Crystal & Space group & System & Method & Remark & Result \\
\hline
Ba$_{2}$Hg & I4/mmm, no. 139 & - & r²SCAN & - & wavenumber of the lowest-lying optical phonon at the Brillouin zone centre (negative if imaginary) 53.61 cm⁻¹ \\
CsCu2RhCl6 & R-3 & at 6 GPa & SevenNet-0 (machine-learned potential) & - & cell volume per atom 22.3 Å³ per atom \\
TiCu$_{3}$ & Pm$\bar{3}$m, no. 221 & - & LDA & doubtful & cell volume per atom 12.4 Å³ per atom \\
ordered Cs$_{0.5}$Rb$_{0.5}$VN$_{2}$ & F$\bar{4}$3m, no. 216 & +1% uniaxial strain along [110] & HSE06 & - & mass density 4.457 g/cm³; average nearest-neighbor distance ⟨d$_{NN}$⟩ 2.187 Å; minimum first-shell coordination distance d$_{min}$ of Cs 3.402 Å; longest Cs bond length in the first coordination shell 3.585 Å; average lateral strain -0.312 % \\